{"compound": "initially bare amorphous InGaZnO4, then modified (O replaced by 2 F: 7.7 per nm²)", "system": "recoil ejection of ZnF from the surface, kick along the outward normal to the group ZnF as a whole with ligands that it shared with its neighbours, which has 1 Zn-O, 3 Zn-F and 1 F-Ga bonds to the surface and whose Zn lies 1.01 Å below the highest atom, 1.16 nm² cell at 0 K, one trajectory after a recoil of 7.113 eV, the departing fragment being the kicked atoms with any ligands that hung on them, less any that have broken away", "method": "r2SCAN molecular dynamics", "remark": "may be off, as the trajectory didn't conserve energy well; a learned potential made the glass", "magnetic moment within the departing fragment's atomic spheres (at 14.32 fs) [μB]": 0.00, "magnetic moment within the departing fragment's atomic spheres (at 28.79 fs) [μB]": 0.00, "magnetic moment within the departing fragment's atomic spheres (at 44.3 fs) [μB]": 0.00, "magnetic moment within the departing fragment's atomic spheres (at 61.71 fs) [μB]": 0.00, "magnetic moment within the departing fragment's atomic spheres (at 85.71 fs) [μB]": 0.00, "magnetic moment within the departing fragment's atomic spheres (at 112.61 fs) [μB]": 0.00}
{"compound": "clean (10-10)-oriented GaN surface", "system": "surface N atom (bonded to H and 3 Ga; level with the adsorbate-free surface's top heavy atom) beside the adsorbed product of the step H2 → H* + H* (H2 dissociates at a bond to H), coverage 1.01 per nm²", "method": "r2SCAN on r2SCAN+rVV10 geometries", "remark": "the product may have lower forms", "Bader charge of N (ground state) [e]": -1.49, "Bader charge of N (with the core hole, counting its charge) [e]": -1.31}
{"compound": "AlAs", "system": "As vacancy paired with H at an interstitial site (V_As–H_i), charge 0, C2v symmetry, local vibrational mode: the 2nd highest of 7, a bend or wag of H across its bonds to Al and Al", "method": "RPBE at r2SCAN's lattice", "remark": "the cell may be too small; may depend on the cell's size and k-points", "harmonic wavenumber [cm-1]": 671}
{"compound": "reaction Mo(N(CH3)2)4* → Mo(CH3NCH2)(N(CH3)2)3* + H* on Mo(321) precovered with 10.8 NH per nm²", "system": "1.67 nm² cell", "method": "optB88-vdW//rev-vdW-DF2", "remark": "the same calculation in rev-vdW-DF2 missed its lab check on clean surfaces' barriers", "activation barrier from the adsorbed reactant [eV]": 0.89, "energy of the transition state relative to the gas-phase reactant [eV]": 0.00}
{"compound": "the reaction CH3CH2I* → CH3CHI* + H* on Rh(111) precovered with 3.0 CH2CHCH2 per nm²", "system": "1.01 nm² cell", "method": "harmonic transition-state theory on r2SCAN+rVV10//rev-vdW-DF2", "remark": "the same calculation in rev-vdW-DF2 missed its lab check on clean surfaces' barriers; the barrier may be too high, as the path starts above the reactants' lowest state; any barrier to entering the layer is left out; the slab's lower magnetic state isn't used", "log10 of the reaction probability per collision from the gas (300 °C, if the layer doesn't block it)": -0.9}
{"compound": "AlN", "system": "Hf substituting for Al paired with the N vacancy (HfAl–VN), charge 0, spin 1, about Cs symmetry, nucleus: Al with 3 N at 1.90 to 1.92 Å, 2.92 Å from the atom with the most spin, mean of 2 alike", "method": "DD-PBE0 on HSE06 geometries", "remark": "the isotropic part lacks core polarization", "isotropic ²⁷Al hyperfine coupling a [MHz]": 99.7, "axial ²⁷Al hyperfine coupling b (A∥ = a + 2b) [MHz]": 8.59}
{"compound": "diamond cubic Si", "space_group": "Fd-3m", "system": "Pt on Si's site next to Se on Si's site, charge 0, spin 1, about C3v symmetry, nucleus: Si with 4 Si at 2.35 to 2.36 Å, 6.0 Å from the atom with the most spin, mean of 3 alike", "method": "DD-PBE0 on HSE06 geometries", "remark": "the ground state is unsure; sensitive to the k-mesh; the isotropic part lacks core polarization", "isotropic ²⁹Si hyperfine coupling a [MHz]": -4.86, "axial ²⁹Si hyperfine coupling b (A∥ = a + 2b) [MHz]": -0.94}
{"compound": "monoclinic HfO2", "space_group": "P2_1/c", "system": "C substituting for O paired with S substituting for O (CO–SO), charge -1, spin 1/2, on the O site with 4 Hf at a mean 2.20 Å and the O site with 3 Hf at a mean 2.08 Å, about C1 symmetry, nucleus: Hf with 6 O at 2.10 to 2.23 Å, 1 C at 2.20 Å and 1 S at 3.02 Å, 2.2 Å from the atom with the most spin", "method": "HSE", "remark": "this charge is never the stable one; the isotropic part lacks core polarization", "isotropic ¹⁷⁷Hf hyperfine coupling a [MHz]": -7.66, "axial ¹⁷⁷Hf hyperfine coupling b (A∥ = a + 2b) [MHz]": 0.93}
{"compound": "sapphire (Al2O3)", "system": "Ga substituting for Al paired with an O self-interstitial (Ga_Al–O_i), in its lowest form at each charge", "method": "r²SCAN", "remark": "not checked against measurements", "relaxation volume (charge -2, Fermi level at the valence band top) [Å³]": 14.0, "relaxation volume (charge -2, Fermi level at the conduction band bottom) [Å³]": -1.9, "slope of the formation energy with tensile biaxial strain in the (001) plane (charge -2, Fermi level at the valence band top) [meV/%]": -592, "slope of the formation energy with tensile strain under uniaxial stress along [100] (charge -2, Fermi level at the valence band top, minimum over orientations) [meV/%]": -224, "slope of the formation energy with tensile strain under uniaxial stress along [100] (charge -2, Fermi level at the valence band top, maximum over orientations) [meV/%]": -193}
{"compound": "amorphous In-Ga-Zn oxide (In:Ga:Zn = 3:2:1)", "system": "Ga atom (bonded to 4 O; to 5 O without the defect; 2.40 Å from the defect) at an O vacancy (charge +2; the missing O was bonded to 1 In and 2 Ga; nearest metals In at 2.2 Å, Ga at 2.4 Å, Ga at 3.2 Å, In at 3.7 Å and Ga at 3.8 Å)", "method": "LAK on r2SCAN geometries", "remark": "such values missed their lab check; a learned potential made the glass", "quadrupole coupling C_Q of ⁷¹Ga [MHz]": 22.4}
{"compound": "gaseous BBr3(NHMe2)", "system": "name: tribromo(dimethylamine)boron", "method": "binary-encounter-Bethe (BEB) theory on G0W0 levels//ωB97X-D3(BJ)", "remark": "this method missed its lab check", "peak total electron-impact ionization cross section [Å²]": 23.8}
{"compound": "RuSi", "space_group": "Pm-3m", "system": "Br trapped at a vacancy of Ru, Br next to 8 Si and 4 Ru, including the vacancy's formation, Br taken from Br2 gas, removed Ru referred to the pure element", "method": "PBEsol on rescaled r2SCAN geometries", "remark": "not checked against measurements", "solution energy (without zero-point energy) [eV]": 6.92, "solution energy (with zero-point energy from r2SCAN) [eV]": 6.94}